Li1 Na1 O3 Pt1 (P2₁/m, #11)
functional: r2SCAN meta-GGA
E_coh (SOC): 4.08 eV atom⁻¹

K2 O12 Ru1 W3 (R-3m, #166)
functional: r2SCAN meta-GGA
E_coh (SOC): 5.70 eV atom⁻¹

Cl3 K2 N3 O5 Os1 (P2₁/m, #11)
functional: r2SCAN meta-GGA
E_coh (SOC): 3.94 eV atom⁻¹

Ca3 Na2 O9 Ta2 (R32, #155)
functional: r2SCAN meta-GGA
E_coh (SOC): 6.03 eV atom⁻¹

Na1 O4 Os1 Rb1 (I-4, #82)
functional: r2SCAN meta-GGA
E_coh (SOC): 4.45 eV atom⁻¹

Ca1 Ir1 O6 V1 (C2/c, #15)
functional: r2SCAN meta-GGA
E_coh (SOC): 5.40 eV atom⁻¹

KOsONCl5 (P21/m)
functional: r2SCAN+rVV10
E_coh (SOC): 3.61 eV atom⁻¹

ordered Rb₀.₅Na₀.₅TaO₃ (P4/mmm, #123)
functional: r2SCAN meta-GGA
E_coh (SOC): 6.24 eV atom⁻¹

β-hafnium(IV) fluoride
functional: r2SCAN meta-GGA
E_coh (SOC): 5.97 eV atom⁻¹
observed: cohesive energy = 5.97 eV per atom (heats of formation)

Ir1 K3 O6 Zn2 (C2/m, #12)
functional: r2SCAN meta-GGA
E_coh (SOC): 3.82 eV atom⁻¹

N2 O1 Ta1 Y1 (P-1, #2)
functional: r2SCAN meta-GGA
E_coh (SOC): 7.03 eV atom⁻¹

C₆H₁₆Cl₄N₄Pt (P2₁/c, #14)
functional: r2SCAN+rVV10
E_coh (SOC): 4.02 eV atom⁻¹

Pt6 Rh5 V1 (Immm, #71)
functional: r2SCAN meta-GGA
E_coh (SOC): 5.35 eV atom⁻¹

OsOF3 (P212121)
functional: r2SCAN meta-GGA
E_coh (SOC): 4.41 eV atom⁻¹

F6 Hf1 K1 Na1 (P-31c, #163)
functional: r2SCAN meta-GGA
E_coh (SOC): 5.12 eV atom⁻¹

Na2YWO4(PO4) (Ibca)
functional: r2SCAN meta-GGA
E_coh (SOC): 5.83 eV atom⁻¹